Simulation summary

With B3LYP-D4/C-PCM, we obtain for the fourth transition state in the aqueous cleavage of the Si-Sb bond of SiF3-SbH2 (a cluster model of antimony-doped silicon) by OH⁻ (3 further explicit waters, etchant at 1 mol/L, associative path; at this point: H transfer) a Si-Sb distance (bond to the leaving group) of 4.304 Å and a magnitude of the imaginary frequency of 1283 cm-1.